KPrSnTeSe$_{2}$ (space group P3m1) by HSE06 (remark: 4f levels left out) -> calculated band gap 1.64 eV
Y$_{2}$W$_{3}$O$_{12}$ (space group P-1) by r2SCAN0 -> calculated band gap 6.86 eV
Sc$_{5}$MgOs$_{4}$ (space group R-3m) by r2SCAN -> calculated band gap 0.00 eV
TiSn3O8 (space group Cmmm) by r2SCAN -> calculated band gap 2.40 eV
fcc Nd (space group Fm-3m) by r2SCAN+rVV10 (remark: 4f levels left out) -> calculated band gap 0.00 eV [experiment: Nd (phase not stated): band gap = 0 eV (metallic, no gap)]
NaThSb$_{2}$ (space group Pbcm) by optB86b-vdW -> calculated band gap 0.00 eV
Ga$_{4}$GeSb$_{2}$Se (space group I-42m) by r2SCAN+rVV10 -> calculated band gap 0.37 eV
Ba2OsH6 (space group Fm-3m) by r2SCAN -> calculated band gap 2.25 eV